baddeleyite (ZrO₂), complex of a missing O atom and a Cl-for-O substitution, charge 0, spin 1/2, on the O site with 3 Zr at a mean 2.09 Å and the O site with 3 Zr at a mean 2.09 Å, about C1 symmetry, nucleus: Zr with 7 O at 2.06 to 2.25 Å, 3.36 Å from the atom with the most spin by PBEsol on HSE06 geometries (remark: not checked against measurements) -> quadrupole interaction constant eQV_zz/h for zirconium-91 -27.8 MHz
HfZrO4 [Pc], F on O's site next to Ti on Hf's site, polar orthorhombic phase, Hf and Zr in alternate (001) planes, charge +2, spin 1/2, on the O site with 1 Hf and 2 Zr at a mean 2.11 Å, about C1 symmetry, nucleus: Zr with 7 O at 2.02 to 2.36 Å, 2.36 Å from the atom with the most spin by HSE06 (remark: not checked against measurements) -> quadrupole interaction constant eQV_zz/h for zirconium-91 -45.8 MHz, asymmetry of the EFG tensor 0.46